Computed values

MnPb/a-HfO₂ interface | r²SCAN (remark: a learned potential made the glass) | Φ_m of the separated electrode 3.95 eV | work of adhesion W_ad for rigid separation 0.323 J/m2
Sb3Pt on amorphous ZrO2 | r²SCAN (remark: a learned potential made the glass) | Φ_m of the separated electrode 4.47 eV | work of adhesion W_ad for rigid separation 0.281 J/m2
IrLu/a-Al₂O₃ interface | r²SCAN (remark: a learned potential made the glass) | Φ_m of the separated electrode 2.99 eV | work of adhesion W_ad for rigid separation 2.74 J/m2
Ti₃Ru/a-ZrO₂ interface | r²SCAN (remark: a learned potential made the glass) | Φ_m of the separated electrode 3.55 eV | work of adhesion W_ad for rigid separation 4.15 J/m2
Ba₃Al/a-HfO₂ interface | r²SCAN (remark: a learned potential made the glass) | Φ_m of the separated electrode 2.32 eV
ReSi₃/a-Al₂O₃ interface | r²SCAN (remark: a learned potential made the glass) | Φ_m of the separated electrode 4.81 eV | work of adhesion W_ad for rigid separation 1.48 J/m2
Pb3Ta on amorphous Al2O3 | r²SCAN (remark: a learned potential made the glass) | Φ_m of the separated electrode 3.92 eV | work of adhesion W_ad for rigid separation 0.271 J/m2
HfLu/a-Al₂O₃ interface | r²SCAN (remark: a learned potential made the glass) | Φ_m of the separated electrode 3.08 eV | work of adhesion W_ad for rigid separation 4.12 J/m2
MgRe/a-Al₂O₃ interface | r²SCAN (remark: a learned potential made the glass) | Φ_m of the separated electrode 3.41 eV | work of adhesion W_ad for rigid separation 1.73 J/m2
CrRh/a-Al₂O₃ interface | r²SCAN (remark: a learned potential made the glass) | Φ_m of the separated electrode 4.32 eV | work of adhesion W_ad for rigid separation 1.98 J/m2
Au3Sr on amorphous HfO2 | r²SCAN (remark: a learned potential made the glass) | Φ_m of the separated electrode 2.58 eV | work of adhesion W_ad for rigid separation 1.83 J/m2
InW on amorphous HfSiO4 | r²SCAN (remark: a learned potential made the glass) | Φ_m of the separated electrode 4.23 eV | work of adhesion W_ad for rigid separation 0.316 J/m2